compound, space group, case, functional, remark, result
bare TiN(100), -, "C atom (in C2H6N; bonded to 3 H and N; one of 2 alike) of the adsorbed product of the step W(NtBu)2(NMe2)2 → W(NtBu)2(NMe2)* + NMe2*, coverage 0.86 per nm²", PBEsol ΔSCF on r2SCAN+rVV10 geometries, not checked against measurements; the product may have lower forms; the hole is probably overscreened in this small cell, "core-level C 1s binding-energy shift (relative to C bonded to 3 H and N in gaseous W(NtBu)2(NMe2)2, after adding the adsorbate-free surface's work function) -2.18 eV"
Al3Sc, Pm-3m, "randomly placed Zn atoms on Al sites, 12.0 per 100 lattice sites, or 16% of the Al sites", GGA-PBEsol, -, density of states at the Fermi level 0.33 states/(eV atom)
IGZO, "P2/m, monoclinic", "Al–vacancy complex (AlZn–VIn), with an ordered cation distribution, In sublattice site surrounded by 6 O at 2.19 Å on average, net spin moment 1 μB when the charge is +1 and 2 μB when it is 0, in a metastable geometry when it is +1", HSE, "the same atoms are lower as another defect; may be a broken-symmetry spin state; one charge is never the lowest (negative U); the spin is unsure; the carrier changes its orbital on the way; such barriers missed their lab check, and real ones can be far lower", classical capture barrier from the configuration-coordinate curves (hole capture at charge 0) 0.10 eV
"monoclinic ZrO2(010) slab contacted on both sides by TiN(001), with a surplus of 5.5 O atoms nm⁻²", -, O atom (bonded to 2 Ti at 1.94 to 2.07 Å and 1 Zr at 2.01 Å; 2.7 Å from the defect's centre; 1.7 Å into the monoclinic ZrO2(010) from the electrode's outer plane) at F on O's site (2.0 Å into the monoclinic ZrO2(010) from the electrode's outer plane) in a stack, LAK ΔSCF on r2SCAN geometries, atoms' shifts narrowly missed their lab check; one small model of the interface, core-level O 1s binding-energy shift (relative to the same atom without the defect) 0.12 eV
gas-phase protolysis Ni(CH2CHCH2)Cp + PH3 → Ni(PH2)Cp + CH3CHCH2, -, -, r2SCAN-D4//ωB97X-D3(BJ), the same calculation in ωB97M-V missed its lab check on transition metals' reaction enthalpies, reaction enthalpy at 298 K 67.4 kJ/mol
the aqueous cleavage of the Ge-Ge bond of Ge(OH)F2-GeH3 (a cluster model of germanium) by F⁻, -, "3 further explicit waters, etchant at 1 mol/L, associative path", r2SCAN-D4/SMD//B3LYP-D4, "this method missed its lab check; B3LYP-D4 and ωB97M-V disagree, so the saddle may be misplaced; ωB97M-V's barriers for Ge and SiGe are far above those from measured etch rates", "Gibbs energy barrier at 25 °C (largest rise from the reactants or any minimum reached first) 127.7 kJ/mol; log10 of the Eyring rate per bond in s⁻¹ (25 °C, 1 mol/L of etchant) -9.6"
amorphous oxide of Ga and Zn in the atomic ratio 5:1, -, "O atom (bonded to 3 Ga at 1.85 to 1.91 Å) (the higher in coupling of 2 such), defect-free, melt-quenched sample 5", LAK on r2SCAN geometries, such values missed their lab check; a learned potential made the glass, quadrupole coupling C_Q of ¹⁷O 5.97 MHz
the reaction Al(CH3)2Cl* → Al(CH3)Cl* + CH3* on Al-terminated RuAl(100) precovered with 3.1 (Cp) per nm², -, 1.61 nm² cell, RPBE//rev-vdW-DF2, the saddle has no imaginary mode on a rigid slab, activation barrier from the adsorbed reactant 1.65 eV